an O vacancy with added N near the interface of amorphous Al2O3 on amorphous InGaZnO4, 2.0 Å into the amorphous Al2O3 from interface 2 by r2SCAN (remark: one site in one model; its depth differs with its charge; not checked against measurements) -> binding energy of N relative to a free N atom (positive if bound), charge state +1 before and after binding 4.54 eV